Calculated properties

r²SCAN run on V2W2FeB4 (C2/m) (remark: the magnetic order is undecided) finished: total magnetic moment per atom = 0.00 μ_B/atom
r2SCAN+rVV10 run on Hf2BeGeTe (P-6m2) finished: B0 = 125 GPa
HSE run on AlNOF4 (P4bm) finished: calculated minimum direct band gap = 4.09 eV
r2SCAN+rVV10 run on Zn2PI (Pna2_1) finished: mean atomic volume = 25.3 Å3/atom
r²SCAN run on Ti7Al (P-6m2) finished: total magnetic moment per atom = 0.00 μ_B/atom
r²SCAN run on Ni2Rh2Ir (C2/m), wavelength: 633, thickness: 10 finished: b* component in CIE L*a*b* color space = 3, chroma C* = 3, fraction of incident solar radiation absorbed by a flat surface = 21 %, light transmittance τv of a layer of thickness 10 nm under daylight illumination = 10 %, photon-energy span of the hyperbolic band = 0.00 eV, 633 nm reflectivity contrast between light polarizations = 1 points
r²SCAN run on HfAlB4 (P6/mmm) finished: B0 = 219 GPa
r2SCAN+U run on KPb2MgZnV3O12 (Cc) finished: crystallographic density Dx = 5.31 g/cm3, energy relative to competing phases = 30 meV/atom
HSE run on LiSiS (P-3m1) finished: calculated minimum direct band gap = 1.53 eV
r2SCAN+rVV10 run on Sr2ScVO6 (Fm-3m) finished: total magnetic moment per atom = 0.00 μ_B/atom
a calculation of effective masses (r2SCAN on HSE06's structure, without spin-orbit coupling) run on CuAu3Ga2Al2Te8 (P-4) finished: ⟨mh*⟩ = 0.47 mₑ, lowest hole effective mass in any crystal direction = 0.38 mₑ, hole effective mass in the heaviest direction = 0.53 mₑ, valence-band DOS effective mass = 0.60 mₑ, vertical energy spacing from the valence band edge to the next band below = 0.10 eV, minimum VB1–VB2 splitting over states near the VBM = 0.03 eV
r2SCAN, harmonic run on cubic BaSnO3 (Pm-3m) finished: r²SCAN maximum phonon frequency ω_max = 754 cm⁻¹, lowest phonon frequency at cell-doubling wave vectors from r2SCAN (negative values denote imaginary modes) = 77 cm⁻¹, ω_upper/ω_lower of the lowest phonon gap (r2SCAN, 1 if none) = 1.12, r²SCAN-calculated wavenumber of the octahedral tilting phonon (negative when imaginary) = 77 cm⁻¹
r2SCAN+rVV10, an upper bound run on Ba2InSbSe5 (Cmc2_1) finished: polar well depth = 100.5 meV/atom
r²SCAN run on CaMnSiS4 (P2_1) finished: mean atomic volume = 23.5 Å3/atom
r²SCAN run on YAgTe2 (P-42_1m) finished: B0 = 45 GPa
r2SCAN+rVV10 run on HgTaS2 (R-3m), (0001) surface finished: vacuum work function = 5.03 eV
r2SCAN, from the optical spectrum run on Co2Ga3 (P-3m1) finished: intraband plasma frequency = 4.76 eV
HSE run on CaGa2Si2As2 (P-3m1) finished: calculated E_gap = 0.84 eV
r2SCAN+rVV10 run on Mg2SnAs2(0001) (P-3m1) finished: ionization potential = 4.13 eV
r²SCAN run on Zn4GaAl (P-3m1) finished: mean atomic volume = 15.1 Å3/atom
SCAN run on W4IrAl2 (I4/mmm) finished: total magnetic moment per atom = 0.00 μ_B/atom
r²SCAN run on La4Rh6O19 (I23) finished: ΔEf = -1.91 eV atom⁻¹
r²SCAN run on Cd2Se7O16 (P1) finished: mean atomic volume = 16.1 Å3/atom
r²SCAN run on orthorhombic antiperovskite Ca3SiO(001) (Pnma) finished: ionization potential = 1.92 eV
r²SCAN run on Li3Ti4SbO12 (R3) finished: mean atomic volume = 10.0 Å3/atom
r²SCAN run on CsSiAsTe (P6_3mc) finished: ΔEf = -0.63 eV atom⁻¹
G₀W₀@r2SCAN run on Lu3HfN4 (Pm-3m) (remark: a lower bound) finished: τh at 2 eV (G₀W₀) = 32.9 fs, hole IMFP at 2 eV (G0W0) = 14.5 nm
r2SCAN+rVV10 run on W2Ir3B5 (Amm2) finished: ΔEf = -0.21 eV atom⁻¹
r²SCAN run on ScO2 (Immm) finished: modulus of rigidity = 39.4 GPa, modulus of elasticity in tension = 108 GPa
r2SCAN's bands fitted to HSE06's (with spin-orbit coupling) run on KLi4Mg2Bi2Sb (R3m), temperature: 600, bands: hse06, carriers: electrons, doping: 19 finished: band gap used in the calculation (HSE06 with spin-orbit coupling) = 0.87 eV
r2SCAN+rVV10 run on Y2Mg2Ru (I4/mmm) finished: B0 = 56 GPa
r²SCAN run on Zn2GeSiN4 (I-4) finished: calculated E_gap = 2.98 eV